First-principles data

ZrCoPt2, slab model of the (100) surface, ~8 Å thick ({110} of the parent tetragonal lattice), outermost Co replaced by Ni / DFT (PBEsol) / DOS within ~0.2 eV of EF: 0.964 states/eV per atom / spin polarisation near the Fermi level: -31.59 % / maximum local spin moment: 1.018 μ_B
Y2Ni2Ga in Immm, orthorhombic / DFT (r2SCAN) / DOS within ~0.2 eV of EF: 0.628 states/eV per atom
GaAl5 in P-6m2, hexagonal, (11-20) surface, 8.5 Å thick / DFT (r2SCAN) (remark: doubtful) / DOS within ~0.2 eV of EF: 0.345 states/eV per atom
Lu2Au2In in P4/mbm, tetragonal / r²SCAN+SOC (remark: doubtful) / DOS within ~0.2 eV of EF: 0.523 states/eV per atom
Ta3W2Mo in P4/mmm, tetragonal / SCAN+rVV10 / DOS within ~0.2 eV of EF: 0.710 states/eV per atom
Y5GaAl4 in P4/mmm, tetragonal, (110) surface, 5.0 Å thick / DFT-LDA / DOS within ~0.2 eV of EF: 0.814 states/eV per atom
Ru6Pt in R-3m, rhombohedral, (10-11) surface, 9.3 Å thick / hybrid DFT (HSE06) / DOS within ~0.2 eV of EF: 1.022 states/eV per atom
CaLa2Pt2 in P4/mbm, tetragonal, (100) surface, 11.9 Å thick / HISS+SOC / DOS within ~0.2 eV of EF: 0.686 states/eV per atom
Ta5W in P4/mmm, (110) surface, 9.2 Å film / r²SCAN+SOC (remark: doubtful) / DOS within ~0.2 eV of EF: 0.951 states/eV per atom
Co2Pt in C2/m, (100) surface, 11.6 Å film / hybrid DFT (HSE06) / DOS within ~0.2 eV of EF: 0.245 states/eV per atom / spin polarisation near the Fermi level: -7.86 % / maximum local spin moment: 2.345 μ_B
NaCl-type PuSb / PBEsol+SOC / DOS within ~0.2 eV of EF: 3.487 states/eV per atom / maximum local spin moment: 4.627 μ_B / max. abs. orbital moment on a single atom: 3.003 μ_B [observed: ordered moment 0.75 μB (NaCl type, for Pu, ferromagnetic phase)]
Zr3O in R-3c, rhombohedral, (10-10) surface, 8.1 Å thick / DFT (PBEsol) / DOS within ~0.2 eV of EF: 0.790 states/eV per atom
hexagonal Laves phase YRu2, (10-10) surface, 4.5 Å thick / r²SCAN+SOC / DOS within ~0.2 eV of EF: 1.352 states/eV per atom
Zr2Al3 in P4/m, tetragonal, (110) surface, 14.0 Å thick / hybrid DFT (HSE06) / DOS within ~0.2 eV of EF: 0.504 states/eV per atom
MgZr3Pt2PdIn2 in Amm2, (010) surface, 13.1 Å film / DFT (PBEsol) / DOS within ~0.2 eV of EF: 0.844 states/eV per atom
YFe2Ge2 in I4/mmm, (100) surface, 7.9 Å film / HISS / DOS within ~0.2 eV of EF: 0.253 states/eV per atom / spin polarisation near the Fermi level: 23.67 % / maximum local spin moment: 2.829 μ_B
Au6Sn3Bi in Cmc21, orthorhombic, (010) surface, 10.8 Å thick / DFT (PBEsol) (remark: doubtful) / DOS within ~0.2 eV of EF: 0.292 states/eV per atom
Co, slab model of the (0001) surface, thickness t ≈ 10 Å / DFT (r2SCAN) / DOS within ~0.2 eV of EF: 0.798 states/eV per atom / spin polarisation near the Fermi level: -67.69 % / maximum local spin moment: 1.968 μ_B
La2Cu3Si in P63/mmc, hexagonal, (10-10) surface, 14.3 Å thick / DFT (r2SCAN) / DOS within ~0.2 eV of EF: 0.542 states/eV per atom
Zr3IrRh2Zn3 in P-62m, hexagonal, (10-10) surface, 12.6 Å thick / hybrid DFT (HSE06) / DOS within ~0.2 eV of EF: 0.605 states/eV per atom
YCuP, (11-20) film, about 8 Å thick (on the ordered crystal's own axes), with Au for the outermost Cu / DFT (r2SCAN) / DOS within ~0.2 eV of EF: 0.314 states/eV per atom
ScMnPt2 in I4/mmm, tetragonal, (100) surface, 8.2 Å thick / r²SCAN+rVV10 / DOS within ~0.2 eV of EF: 0.540 states/eV per atom / spin polarisation near the Fermi level: -4.81 % / maximum local spin moment: 4.511 μ_B
TiCoP in Pnma, orthorhombic, (010) surface, 3.5 Å thick / DFT (PBEsol) / DOS within ~0.2 eV of EF: 1.046 states/eV per atom
Cu4Al3 in R3m, rhombohedral / PBEsol+D3(BJ) / DOS within ~0.2 eV of EF: 0.232 states/eV per atom
MoCo2 in Cmcm, orthorhombic / DFT (r2SCAN) / DOS within ~0.2 eV of EF: 1.021 states/eV per atom
FeTa2S6 in C2/m, monoclinic, two-dimensional (2D) nanosheet, 2-layer / DFT (r2SCAN) / DOS within ~0.2 eV of EF: 0.160 states/eV per atom / spin polarisation near the Fermi level: -16.01 % / maximum local spin moment: 2.488 μ_B
CrIr in P4/mmm, tetragonal, (110) surface, 13.1 Å thick / DFT (r2SCAN) (remark: doubtful: the cells may be in different spin or electronic states, so their differences needn't come from the stated change) / DOS within ~0.2 eV of EF: 0.969 states/eV per atom
Pd8SnAs2 in P-1, triclinic, (100) surface, 4.5 Å thick / BEEF-vdW / DOS within ~0.2 eV of EF: 0.404 states/eV per atom
SrAu6Si in R-3m, rhombohedral, (10-10) surface, 5.8 Å thick / r²SCAN+rVV10 (remark: doubtful) / DOS within ~0.2 eV of EF: 0.361 states/eV per atom
Nb3Al2 in P4/mbm, tetragonal, (100) surface, 10.4 Å thick / AM05 / DOS within ~0.2 eV of EF: 0.775 states/eV per atom
Sr2NiCu in R3m, rhombohedral / DFT (r2SCAN) / DOS within ~0.2 eV of EF: 0.743 states/eV per atom / ⟨vF⟩: 4.024 10⁵ m/s
Rb2TcCl2I4 in C2/m, monoclinic / DFT (PBEsol) / DOS within ~0.2 eV of EF: 1.271 states/eV per atom